DFT results

r2SCAN run on palladium phosphide sulfide (PdPS) (#36) finished: density = 4.92 g/cm³, energy above competing phases = 28 meV/atom, cohesive energy = 3.96 eV/atom [lab value: PdPS (Pbcn): density 5.13 g/cm³ (single crystal, directly measured)]